amorphous SiO2 with 1.4 free OH per nm², etch step (*O)3Si(OH) + HF(g) → (*O)3SiF + H2O(g) (HF replacing OH), at the Si that starts bonded to O at 1.62, O at 1.64, O at 1.64 and O at 1.66 Å, whose 1.62 Å bond breaks, 1.45 nm² cell
functional: transition-state theory on RPBE//r2SCAN+rVV10
remark: r2SCAN+rVV10 missed its lab check on barriers; one patch of a glass that a learned potential made; one site of one small amorphous model; other bonds change too; the surface is metastable, as it has a lower form
log₁₀ of the barrier-crossing rate (s⁻¹ per free site) from the gas phase at 25 °C and 1 Torr: -16.6
log₁₀ of the barrier-crossing rate (s⁻¹ per free site) from the gas phase at 250 °C and 1 Torr: -8.6
log₁₀ of the barrier-crossing rate (s⁻¹ per free site) from the gas phase at 600 °C and 1 Torr: -4.3

H-terminated Si(100)-(2×1), one H per dimer atom, etch step (*O)(*Si)(*SiH)SiF + HF(g) → (*O)(*SiH)SiF2 + *SiH (HF breaking the Si-Si back bond; O inserted in one of its back bonds), surface area of 1.18 nm² per cell
functional: transition-state theory on ωB97M-V//r2SCAN+rVV10 with a CCSD(T) cluster correction
remark: r2SCAN+rVV10 missed its lab check on barriers
log10 r (r in s⁻¹ per free site) from the gas phase at 1 Torr, 25 °C: -22.3
log10 r (r in s⁻¹ per free site) from the gas phase at 1 Torr, 250 °C: -11.4
log10 r (r in s⁻¹ per free site) from the gas phase at 1 Torr, 600 °C: -5.5
base-10 logarithm of the forward rate constant in s⁻¹ at 25 °C, with the adsorbed state as the initial state: -18.5
base-10 logarithm of the forward rate constant in s⁻¹ at 250 °C, with the adsorbed state as the initial state: -5.2
base-10 logarithm of the forward rate constant in s⁻¹ at 600 °C, with the adsorbed state as the initial state: 1.9